First-principles data

MS2 gives MgLaLuO4 (I4mm) (at 6 GPa) a calculated smallest direct gap of 3.119 eV. HSE06@PBE predicts that orthorhombic BaPbZr2O6 (Amm2) has a calculated smallest direct gap of 5.167 eV. GW (G0W0 from PBEsol) gives InAlPAs (Pmm2) a calculated smallest direct gap of 1.773 eV. GLLB-SC predicts that Y2InN3 (P-3m1) (+2% uniaxial strain along [0001]) has a calculated smallest direct gap of 2.222 eV.